DFT results

- SrRhAl₄Si₂ (strontium rhodium aluminum silicide) [P4/mmm, No. 123]: DFT (r2SCAN) density 4.01 g/cm³, energy above competing phases -23 meV/atom, cohesive energy 4.45 eV/atom, states at Fermi level 0.20 per eV per atom